First-principles data

With r2SCAN+D3(BJ)+SOC, we obtain for a two-dimensional structure of HgB₂C₈N₈ in P3̄m1 (2-layer) a cleaving energy of 0.38 J m⁻².
Calculations on the W₄Mo₃(110) surface in C2/m (4.3 Å thick film) with GGA-PBEsol yield an electronic density of states near the Fermi level (within about 0.2 eV) of 1.106 states/eV per atom.
Calculations on Pd7Al3 in C2/m with vdW-DF3-opt1 yield an electronic density of states near the Fermi level (within about 0.2 eV) of 0.300 states/eV per atom.
With HISS+SOC, we obtain for the (001) surface of Sc2As in P4/nmm (14.8 Å film) a calculated band gap Eg of 0.00 eV.
Calculations on ordered Pt₃Al₀.₂₅Ga₀.₇₅ in P4̄2m with MACE-MPA-0 (machine-learned potential) yield a highest Γ-point phonon frequency of the simulation cell of 316.4 cm⁻¹ and an energy of mixing ΔE_mix (reference states: Pt₃Al and Pt₃Ga, both in space group I4/mcm) of 0.454 meV/atom.
With GGA-PBEsol, we obtain for the WCoPt₂(100) surface in I4/mmm (3.8 Å thick film) a work function of 5.37 eV.
Calculations on ordered Mg₀.₇₅Zn₀.₂₅O in Imm2 with HSE yield a formation enthalpy of -2.43 eV per atom.
Calculations on Sn substituting for Bi in NiPtBi2O8 in P2/m (1 in 4) with TM yield an electronic density of states near the Fermi level (within about 0.4 eV) of 0.301 states/eV per atom, a spin polarization near EF of 13.89 %, a net μ_spin per cell of 3.085 μ_B and a highest spin moment of any atom of 1.200 μ_B.
With r²SCAN, we obtain for HfZr2W3N6 in P3 a cell volume per atom of 11.7 A^3/atom.
Calculations on a neutral zinc vacancy in ordered Mg₀.₅Zn₀.₅La₂ in P4/mmm (24-atom host supercell) with r²SCAN yield an average displacement of first-nearest-neighbor atoms away from the defect site of -0.033 Å and a displacement d_max of the most displaced host atom of 0.102 Å.
Calculations on arsenic-site tin in CaPd₂PAs in I4mm (site fraction 1/9) with HSE (remark: doubtful: it includes the strain energy of another functional's geometry) yield a substitutional energy of 0.55 eV.
With HSE, we obtain for the ScMnRh₂(110) surface in Fm3̄m (8.7 Å thick film) an electronic density of states near the Fermi level (within about 0.2 eV) of 0.287 states/eV per atom, a spin polarization near EF of -20.24 % and a highest spin moment of any atom of 4.411 μ_B.